When the reaction O-H* + TiCp(OMe)3 → O-Ti(C5H5)(OMe)2* + MeOH (first ligand exchange) on low-cristobalite SiO<sub>2</sub>(101) carrying 4.9 single (Q³) SiOH groups per 100 Å² (1.63 nm² cell) is calculated with HSE06-D3(BJ)//r2SCAN+rVV10 (remark: not checked against measurements), the adsorption energy before reaction (negative if bound) is -1.39 eV, the reaction energy (from the separated reactants to the separated products) is -0.93 eV, the reaction energy (from the separated reactants to the separated products, at the best site found) is -1.23 eV, the reaction energy (from the separated reactants to the adsorbed products, before desorption) is -1.54 eV and the desorption energy of the gaseous product is 0.61 eV.